Simulation summary

With DFT-PBE, we obtain for AlInO3 (space group R3c) an E_form of -2.2 eV atom⁻¹.
Calculations on MnP-type NiGe with PBE+rVV10L yield a density of states within about 0.2 eV of the Fermi energy of 0.324 states/eV per atom.
With PBE+D3(BJ), we obtain for a (001) slab of B1 KCl (15.6 Å film) (remark: doubtful: it includes the strain energy of another functional's geometry) a surface energy per unit area of 0.2 J m-2. When it is measured, the surface energy is 0.11 J/m² (single crystal, (001) face, 298 K, in air, cleavage).
With PBE+D3(BJ), we obtain for SbI3Cl7F (space group P1) a reciprocal of the direction-averaged inverse hole effective mass of 3.227 mₑ and an alloy formation enthalpy from the P1̄ parent compounds SbI₃Cl₈ and SbI₃F₈ of -8.597 meV/atom.
With DFT (LDA), we obtain for a (0001) slab of LuOF (space group R3̄m) (6.2 Å film) an ionization potential (IP) of 6.8 eV.
Calculations on a sheet of BN with PBE0@PBE yield an E_vac − E_CBM of 0.7 eV.
Calculations on a (110) slab of chalcopyrite CuGaSe₂ (6.0 Å film) with hybrid DFT (HSE06) yield an E_vac − E_CBM of 4.4 eV. When CuGaSe2 (I-42d) is measured, the electron affinity is 4 eV.
Calculations on a (112̄0) slab of Pb₂SSe (space group R3̄m) (8.6 Å film) with DFT-PBEsol yield an ionization potential (IP) of 4.6 eV.
With DFT-PBEsol, we obtain for SnGeSi₅C₅ (space group Cm) an E_form of 0.6 eV atom⁻¹.
Calculations on lithium manganese cobalt arsenide (Li₂MnCoAs₂) (space group P4̄m2) with DFT (r2SCAN) yield a density of states within about 0.2 eV of the Fermi energy of 0.450 states/eV per atom, a spin polarisation of the electronic states near the Fermi level of 3.54 % and a largest local spin magnetic moment μ_spin of 3.440 μ_B.
With DFT (LDA), we obtain for bcc In (remark: doubtful) a density of states within about 0.4 eV of the Fermi energy of 0.502 states/eV per atom.
With DFT-PBE, we obtain for a (110) slab of vanadium nickel silicide (VNiSi) (space group F4̄3m) (9.6 Å film) a calculated energy gap of 0.0 eV.
Calculations on scandium yttrium indium oxide (Sc₂YInO₆) (space group R3) with DFT (r2SCAN) yield a Θ_D (elastic) of 539.1 K.
Calculations on Sc3In2N5 (space group Immm) with PET-MAD-S 1.6 (machine-learned potential) yield an E_form of -1.3 eV atom⁻¹.
With PET-OMat-S+D3(BJ) (machine-learned potential), we obtain for Bi₂InSbTe₆ (space group Cm) a Hill shear modulus of 15.62 GPa, an aggregate Young's modulus Y (VRH) of 40.80 GPa, a maximum phonon frequency at Γ (simulation cell) of 148.2 cm⁻¹ and an alloy formation enthalpy from the C2/m parent compounds BiSbTe₃ and BiInTe₃ of -4.083 meV/atom.
Calculations on a (110) slab of half-Heusler LuPtBi (9.4 Å film) with DFT-PBE yield a mean nearest-neighbour distance of 2.801 angstrom, a slab thickness between the outermost nuclei of 7.542 angstrom and a smallest interatomic separation of 2.693 angstrom.
With DFT (r2SCAN), we obtain for a (101) slab of tetragonal TiH₂ (7.6 Å film) (remark: doubtful: it includes the strain energy of another functional's geometry) a surface energy per unit area of 1.4 J m-2.
Calculations on W₃Pd₃SiGe₂ (space group P6̄) with DFT-PBEsol (remark: doubtful: the cell and its end members may not have kept one structure) yield an alloy formation enthalpy from the P6̄2m parent compounds WPdGe and WPdSi of -12.42 meV/atom.
Calculations on a neutral vacant Sb site (VSb) in magnesium antimonide (Mg₃Sb₂) (space group P3̄m1) (45-atom cell) with DFT (LDA) yield a calculated width of the largest electronic gap close to E_F of 0.316 eV and a calculated HOMO-LUMO gap of 0.000 eV. In the lab, undoped Mg3Sb2 (P-3m1) shows a band gap of 0.8 eV.
Calculations on B₂SbAs (space group P4̄m2) with DFT-PBE yield a calculated width of the largest electronic gap close to E_F of 0.834 eV and a calculated HOMO-LUMO gap of 0.834 eV.
Calculations on a (100) slab of Al₃P₂As (space group Pmn2₁) (7.9 Å film) with RPBE yield a calculated energy gap of 1.4 eV.
With B3LYP, we obtain for Ba₂SrCaTi₄O₁₂ (space group I4/mmm) a calculated energy gap of 3.6 eV.
Calculations on a (0001) slab of beta-Ge₃N₄ (space group P6₃/m) (4.7 Å film) with HSE06@PBE yield an E_vac − E_CBM of 5.7 eV.
Calculations on a two-dimensional structure of niobium sulfide (NbS₂) (space group P6₃mc) (1 layer) with LDA (VWN) yield a density of states within about 0.2 eV of the Fermi energy of 0.601 states/eV per atom.